Relaxed structures from a DFT study of the aqueous cleavage of the Hf-O bond of Hf(OH)3-OTi(OH)3 (a cluster model of doped or mixed HfO2) by water; 3 further explicit waters, hydrolysis

They can include metastable forms and fragments. Learned potentials proposed many of the starting structures.

The reactants' complex (14 H, 1 Hf, 11 O and 1 Ti atoms, singlet), relaxed in B3LYP-D4 in a continuum of water:
27
pbc="F F F"
O 1.218 0.096 -2.06
Ti 1.012 -1.384 -0.867
O 1.304 -3.185 -1.311
O 2.652 -1.142 0.022
O -0.106 -0.978 0.42
Hf -1.626 0.42 0.826
O -2.646 2.126 1.164
O -2.516 -0.612 2.307
O -0.512 1.717 -0.779
O -0.022 1.288 2.171
O -2.657 -0.313 -0.794
O -0.845 -1.677 -2.135
O 2.534 0.955 1.693
H 2.09 0.519 -2.072
H 0.575 -3.679 -1.716
H 3.494 -1.302 -0.432
H -2.505 3.041 0.894
H -2.42 -1.565 2.443
H -0.05 2.498 -0.436
H -0.135 2.203 2.469
H 3.029 0.742 2.499
H -3.283 0.232 -1.29
H 0.16 1.21 -1.318
H -1.597 -1.142 -1.736
H -0.758 -1.386 -3.055
H 2.646 0.167 1.095
H 0.963 1.151 1.996
